Simulation summary

Calculations on the (100) surface of LaTl₅S₄ in C2/m (16.6 Å slab) with r²SCAN yield an EA of 3.55 eV.
Calculations on the (001) surface of α-CsReO4 in I41/amd (11.0 Å film) with HSE06@PBE yield an EA of 2.67 eV.
Calculations on the (001) surface of CuTa₂O₆ in P-1 (5.9 Å slab) with HSE (remark: not the ground state) yield an EA of 2.35 eV.
With r²SCAN+rVV10, we obtain for the (100) surface of LaVNiP₂ in I-4m2 (3.8 Å slab) an EA of 3.68 eV.
With PBEsol+SOC, we obtain for a (001) slab of Ba₂CoN₂ (≈13-Å-thick layer with the outermost N substituted by C, indices in the ordered crystal's lattice basis) an EA of 2.19 eV.
With DFT-LDA, we obtain for the (100) surface of Ag₂SnS₂Se in Cmc2₁ (12.2 Å slab) an EA of 4.72 eV.
With GGA-PBEsol, we obtain for the (010) surface of PbCd2Se3 in C2/c (6.2 Å film) an EA of 4.10 eV.
Calculations on the (11-20) surface of Sr₂SbBr in R-3m (4.7 Å slab) with BEEF-vdW yield an EA of 3.06 eV.
Calculations on the (110) surface of RbHgF2Br in P21/m (11.7 Å film) with r²SCAN yield an EA of 4.07 eV.
With optB86b-vdW, we obtain for a 2D sheet of HfSn₂S₄Se₂ in C2/m (2-layer-thick film) an EA of 5.69 eV.
With HSE12s, we obtain for a 2D sheet of IrSF (remark: doubtful) an EA of 3.64 eV.
Calculations on the (11-20) surface of NaLiBe₂As₂ in P-3m1 (3.8 Å slab) with sX-LDA yield an EA of 2.70 eV.
With r²SCAN, we obtain for a 2D sheet of BiSbTe₃ (remark: doubtful) an EA of 4.34 eV.
With GGA-PBEsol, we obtain for the (001) surface of BiTeS in C2/m (11.3 Å slab) an EA of 3.95 eV.
Calculations on the (100) surface of YAgS₂ in C2 (16.6 Å slab) with r²SCAN yield an EA of 4.37 eV.
Calculations on a (11-20) slab of KZnP (thickness ~8 Å, Na replacing the outermost K atoms) with HSE yield an EA of 2.86 eV.